{"compound": "Mg4Ta3Mo6Ga2C6", "space_group": "C2/m, no. 12", "method": "r2SCAN meta-GGA", "formation energy from the elements [eV atom⁻¹]": -0.3}
{"compound": "Cs2Na", "space_group": "P6_3/mmc, no. 194", "method": "r2SCAN+rVV10", "V/N [A^3/atom]": 90}
{"compound": "Co2Ni8Pt5", "space_group": "C2/m, no. 12", "method": "r2SCAN meta-GGA", "formation energy from the elements [eV atom⁻¹]": 0.0}
{"compound": "ZnSc3GaAl2O10", "space_group": "P2/m, no. 10", "method": "r2SCAN meta-GGA", "net spin moment [Bohr magnetons per atom]": 0.0}
{"compound": "Li2NiGe", "space_group": "F-43m, no. 216", "method": "r2SCAN meta-GGA", "crystallographic density D_x [g cm⁻³]": 5.00, "energy relative to competing phases [meV per atom]": 23, "atomisation energy per atom [eV atom⁻¹]": 3.27, "electronic DOS g(E_F) [per eV per atom]": 0.41}
{"compound": "Ta6Au5C4", "space_group": "P3m1, no. 156", "method": "r2SCAN meta-GGA", "net spin moment [Bohr magnetons per atom]": 0.0}
{"compound": "Lu5W2N5", "space_group": "I4/mmm, no. 139", "system": "compare: mixture", "method": "DFT (PBEsol)", "GGA-PBEsol atomic volume [A^3/atom]": 13.52, "E_f (PBEsol) [eV atom⁻¹]": -1.548}
{"compound": "CdZnF4", "space_group": "C2/c, no. 15", "method": "r2SCAN meta-GGA", "crystallographic density D_x [g cm⁻³]": 5.72, "atomisation energy per atom [eV atom⁻¹]": 3.50}